Simulation summary

At the HSE06 on r2SCAN geometries level, an O atom (neighbours Ga at 2.00 Å (which has 4 O), In at 2.05 Å (4 O), In at 2.09 Å (6 O); 2.55 Å from the defect) at interstitial H (charge -1; as H on metal; nearest metals Ga at 1.7 Å, Zn at 1.8 Å, Ga at 3.1 Å, In at 3.4 Å and In at 3.5 Å) in reduced-density amorphous InGaZnO₄ (ρ = 4.75 g cm⁻³) (remark: such values missed their lab check; a learned potential made the glass; usually not the lowest form at this charge) shows a ¹⁷O NMR quadrupolar coupling parameter C_Q of 5.87 MHz and an EFG asymmetry parameter η of 0.55.